Calculated properties

With HISS, we obtain for the (010) Sc2FeSi2 surface [C2/m, monoclinic] (3.9 Å thick film) a work function of 3.72 eV.

With HSE, we obtain for a zirconium atom occupying a hafnium lattice site (14-fold site) in Ti2Ni-type Hf2Pt (1 of 16 replaced) a theoretical maximum bandgap in the neighbourhood of the Fermi energy of 0.358 eV and a theoretical ε(lowest unoccupied) − ε(highest occupied) of 0.358 eV.

Calculations on a magnesium atom occupying a scandium lattice site in ScNb2Al [P4/mmm, tetragonal] (1 of 8 replaced) with GGA-PBEsol yield an energy of substitution of 0.73 eV.

Calculations on LaIr2B2C [I4/mmm, tetragonal] with HSE yield a theoretical band gap of 0.00 eV.

With HSE, we obtain for Mg3CdZn3O7 [Cm] a theoretical maximum bandgap in the neighbourhood of the Fermi energy of 2.872 eV and a theoretical ε(lowest unoccupied) − ε(highest occupied) of 2.872 eV.

With r2SCAN+rVV10, we obtain for a neutral iodine monovacancy in a sheet of AcTlI (supercell size: 24 atoms) a M_tot per cell of 1 μ_B and a largest atomic spin magnetic moment of 0.061 μ_B.

With LDA, we obtain for In5Ga2Sb7 [F222] a N(E) within ~0.4 eV of EF of 0.435 states/eV per atom.

With LDA, we obtain for a freestanding sheet of gamma-indium monoselenide (N = 3 layers) an ionisation energy of 5.72 eV.

Calculations on Mg2Cd2TeS3 [Cm] with GLLB-SC (remark: doubtful) yield a directionally averaged hole effective mass (harmonic mean) of 0.523 m_e.

Calculations on a neutral Au-on-Ag antisite in PtAu4Ag [Cmmm] (36-atom cell) with HSE yield a N(E) within ~0.4 eV of EF of 0.232 states/eV per atom.

Calculations on SnGeSe2S [P2_1, monoclinic] with r2SCAN+rVV10 yield a ρ_calc of 4.774 g/cm3, an average nearest-neighbor distance ⟨dNN⟩ of 2.383 angstrom, an a of 7.087 angstrom, a b of 10.44 angstrom, a c of 7.423 angstrom and a β angle of the conventional unit cell of 105.0 degrees.

With PET-OMat-S (machine-learned potential), we obtain for Ni3Pt5Si4 [I-42m, tetragonal] (remark: doubtful) a ΔH_mix relative to Pt2Si (I4/mmm) and Ni2Si (I4/mmm) of -18.31 meV per atom.

With GGA-PBEsol, we obtain for the (110) LiTlSe2 surface [I-42d, tetragonal] (10.5 Å thick film) an electron affinity of 4.73 eV.

With SevenNet-l3i5 (machine-learned potential), we obtain for the (110) Ta2Pd3 surface [I4/mmm, tetragonal] (4.0 Å thick film) a surface formation energy of 1.44 J m-2.

With PET-MAD-S 1.6 (machine-learned potential), we obtain for BaMgBiF [P4/nmm] a lowest Γ-point phonon frequency excluding acoustic modes (imaginary reported as negative) of 54.20 cm⁻¹.

Calculations on a neutral Cu vacancy (14-fold site) in Cu3ZnAl2 [Imma] (24-atom cell, from the pure elements) with SOGGA (remark: doubtful: it includes the strain energy of another functional's geometry) yield a formation energy of 0.44 eV.

Calculations on the (100) Pd4Ag3Ga surface [I4/mmm, tetragonal] (10.4 Å thick film) with r²SCAN yield a work function of 4.66 eV.

Calculations on the (010) surface of CsNa2F3 [Immm] (11.4 Å film) with HSE12s yield a theoretical lowest direct band-gap energy E_dir of 7.122 eV.

Calculations on a gold atom occupying a palladium lattice site in Pd2Cu3 [C2/m, monoclinic] (1 of 12 replaced) with HSE yield an energy of substitution of 0.27 eV.

With HSE06+D3(BJ), we obtain for a freestanding sheet of NbW2MoS8 [Pm, monoclinic] (N = 2 layers) a work function of 6.11 eV.

With GW (G0W0@PBE), we obtain for a zinc atom occupying a cadmium lattice site (3-fold site) in Cd2InSbO6 [R3, rhombohedral] (1 of 6 replaced) a theoretical maximum bandgap in the neighbourhood of the Fermi energy of 1.954 eV and a theoretical ε(lowest unoccupied) − ε(highest occupied) of 1.954 eV.

With r²SCAN, we obtain for the neutral lithium interstitial in trigonal tellurium (27-atom simulation cell, with respect to the elemental phases) (remark: doubtful: it includes the strain energy of another functional's geometry) a formation energy of -0.57 eV.

With r²SCAN, we obtain for cobalt distannide [I4/mcm, tetragonal] an a of 6.305 angstrom and a c of 5.438 angstrom. Experimentally, it has a = 6.361, c = 5.45 Å (tetragonal).

With MEAM (force field), we obtain for MnFe2Ni [P3m1, trigonal] (remark: without LO-TO splitting) a highest phonon wavenumber at q = 0 (without LO–TO splitting) of 257 cm⁻¹.

Calculations on the (001) SrMg2Rh surface [Cmcm, orthorhombic] (12.0 Å thick film) with GGA-PBEsol yield a N(E) within ~0.2 eV of EF of 0.444 states/eV per atom.

With GGA-PBEsol, we obtain for a neutral Al vacancy (next to 4 Al, 4 Ir and 4 Pt) in IrPt2Al3 [I4/mmm] (24-atom cell) (remark: doubtful) a N(E) within ~0.4 eV of EF of 0.232 states/eV per atom.

Calculations on the (110) MgCoAs surface [Pnma, orthorhombic] (8.4 Å thick film) with MACE-MPA-0 (machine-learned potential) yield a surface formation energy of 1.22 J m-2.

With r2SCAN-L, we obtain for a ruthenium atom occupying an indium lattice site in Cu3Au-type Ni3In (1 of 8 replaced) a N(E) within ~0.4 eV of EF of 0.975 states/eV per atom, a spin polarisation in the vicinity of the Fermi level of -20.68 %, a M_tot per cell of 5.643 μ_B and a largest atomic spin magnetic moment of 0.709 μ_B.

With r²SCAN, we obtain for a carbon atom occupying a nitrogen lattice site (site 3 of 3) in B3N2P [C222, orthorhombic] (1 of 8 replaced) an a of 3.939 angstrom, a b of 11.79 angstrom, a c of 4.020 angstrom, an average distance from the dopant site to its 4 nearest neighbors of 1.660 angstrom and a volumetric strain based on volume per atom of 0.405 %.

With LDA, we obtain for the (0001) iron surface [R-3m, rhombohedral] (3.9 Å thick film) a work function of 5.37 eV. In the lab, Fe (Im-3m) shows a work function of 4.67 eV.

With r²SCAN, we obtain for the (100) ditantalum silicide surface [I4/mcm, tetragonal] (6.1 Å thick film) a surface formation energy of 3.52 J m-2.

Calculations on the (001) sodium monophosphide surface [P2_12_12_1, orthorhombic] (10.0 Å thick film) with r²SCAN yield a surface formation energy of 0.35 J m-2.